ML NbOF2 (structure type: NbOI2), in a form with no polar shift, on its own relaxed lattice by r2SCAN meta-GGA (remark: not checked against measurements) → E_rel (reference: polar structure) 9.6 meV per 8-atom cell
ML TiOBr2 (structure type: NbOI2), in a form that is antipolar, with alternate rows of cells reversed, on the polar form's lattice by DFT-LDA (remark: not checked against measurements) → E_rel (reference: polar structure) 1.7 meV per 8-atom cell
ML TaOF2 (structure type: NbOI2), lowest form kept from a search in a 2×1 cell, on the polar form's lattice, space group Cmmm by r2SCAN+rVV10 (remark: not checked against measurements; it has no polar well; only roughly relaxed, and may have returned to the polar or another known form) → E_rel (reference: polar structure) -14.00 meV per 8-atom cell, magnitude of the vacuum-level offset between its two sides 0.00 V, separation of the two outermost atomic planes 3.19 angstrom